DFT results

According to r2SCAN, cubic Cs2ZrMoO6 in Fm-3m, No. 225 has a ΔEf of -2.41 eV per atom. According to r2SCAN+U+rVV10, monoclinic TiSbO3(CO2) in Cm, No. 8 has a ΔEf of -1.97 eV per atom.